Simulation summary

P-421c Pd4Se(001) on C2/m NbTe2(20-1) by r2SCAN+rVV10 → work of separation 1.70 J/m², shortest distance across 2.49 Å, contact potential -0.31 eV